{"compound": "Ta2Fe3Co", "space_group": "No. 194", "method": "PBE", "calculated bandgap energy [eV]": 0.0}
{"compound": "BaMgOTe", "space_group": "P63mc", "method": "HSEsol", "calculated bandgap energy [eV]": 3.6}
{"compound": "SmCd3", "space_group": "R-3m", "method": "r2SCAN", "remark": "4f levels left out", "calculated bandgap energy [eV]": 0.0}
{"compound": "Ba2La2MgTi3O12", "space_group": "No. 166", "method": "r2SCANh", "calculated bandgap energy [eV]": 3.7}
{"compound": "K2SbAs3Te2", "space_group": "No. 1", "method": "HSE06", "calculated bandgap energy [eV]": 1.4}
{"compound": "K3MoReO8", "space_group": "R3m", "method": "HSE06", "calculated bandgap energy [eV]": 4.6}
{"compound": "CsVI3", "space_group": "No. 194", "method": "PBE+U", "calculated bandgap energy [eV]": 2.7}
{"compound": "YMnCo4", "space_group": "P63/mmc", "method": "r2SCAN", "calculated bandgap energy [eV]": 0.0}
{"compound": "Cu2Pd3F10", "space_group": "No. 14", "method": "HSE06", "calculated bandgap energy [eV]": 3.3}
{"compound": "Tl2TiF6", "space_group": "No. 164", "method": "HSE06", "calculated bandgap energy [eV]": 5.1}
{"compound": "EuO", "space_group": "Fm-3m", "method": "PBE", "calculated bandgap energy [eV]": 0.0, "expt.": "optical gap 1.12 eV (fcc, 4f to 5d t2g gap)"}
{"compound": "Cs2Zn3TeS3", "space_group": "No. 8", "method": "HSE06", "calculated bandgap energy [eV]": 3.5}
{"compound": "KTlSe2", "space_group": "No. 119", "method": "HSE06", "calculated bandgap energy [eV]": 1.0}
{"compound": "LiNdO2", "space_group": "No. 14", "method": "HSE06", "remark": "4f levels left out", "calculated bandgap energy [eV]": 5.1}
{"compound": "AgBiS2", "space_group": "No. 166", "method": "HSE06", "calculated bandgap energy [eV]": 1.1, "expt.": "AgBiS2 (phase not stated): band gap 0.9 eV (reflectivity)"}
{"compound": "Pb2PtTeO6", "space_group": "No. 146", "method": "HSE06", "calculated bandgap energy [eV]": 0.8}
{"compound": "RbLi3GeO4", "space_group": "No. 2", "method": "HSE06", "calculated bandgap energy [eV]": 5.5}
{"compound": "LaSbAs", "space_group": "No. 12", "method": "r2SCAN+rVV10", "calculated bandgap energy [eV]": 0.0}
{"compound": "WO2Br2", "space_group": "No. 9", "method": "vdW-DF3-opt2", "calculated bandgap energy [eV]": 0.9}
{"compound": "Tb2Ir3Cu", "space_group": "No. 166", "method": "r2SCAN", "remark": "4f levels left out", "calculated bandgap energy [eV]": 0.0}
{"compound": "layered LiFeO2", "space_group": "R-3m", "method": "HSE06", "calculated bandgap energy [eV]": 2.6}
{"compound": "HfTi2O6", "space_group": "No. 12", "method": "r2SCANh", "calculated bandgap energy [eV]": 3.8}
{"compound": "ScZnPO", "space_group": "R-3m", "system": "start: r²SCAN", "method": "GW (G0W0 from r2SCAN)", "calculated bandgap energy [eV]": 1.7}
{"compound": "CaTiN2", "space_group": "No. 59", "method": "r2SCANh", "calculated bandgap energy [eV]": 1.8}